* SnGeS2 (Cm, monoclinic): DFT-PBEsol (remark: doubtful: the reference from which the result counts may be unsound) formation energy from the elements -0.36 eV atom⁻¹
* BaTiIrIn (F-43m, cubic): DFT (r2SCAN) formation energy from the elements 0.20 eV atom⁻¹
* Cd4Se3Te (R-3m): r2SCAN+rVV10 formation energy from the elements -0.58 eV atom⁻¹
* Ru3Pt (Pm-3m, cubic): r2SCAN+rVV10 formation energy from the elements 0.06 eV atom⁻¹
* Sr2Rh2GeSi (P4mm, tetragonal): optB86b-vdW (remark: doubtful: it relaxed to a cell whose proportions differ from the given one's by over 8%) formation energy from the elements -0.73 eV atom⁻¹
* SrCaPI (R3m): LAK formation energy from the elements -1.67 eV atom⁻¹
* KLu2NbO6 (C2/m, monoclinic): r2SCAN+D3(BJ) (remark: doubtful: it includes the strain energy of another functional's geometry) formation energy from the elements -3.31 eV atom⁻¹
* TaTiSi2 (Amm2): r2SCAN+SOC formation energy from the elements -0.63 eV atom⁻¹
* Ir3In (I4/mmm, tetragonal): PET-OMAD-S (machine-learned potential) formation energy from the elements 0.08 eV atom⁻¹
* CdMgS2 (P4/mmm): hybrid DFT (HSE06) formation energy from the elements -1.09 eV atom⁻¹
* In2GaAsP2 (I-4m2, tetragonal): PET-MAD-S 1.6 (machine-learned potential) formation energy from the elements -0.39 eV atom⁻¹
* BaScAl (I4/mmm, tetragonal): DFT (r2SCAN) formation energy from the elements -0.20 eV atom⁻¹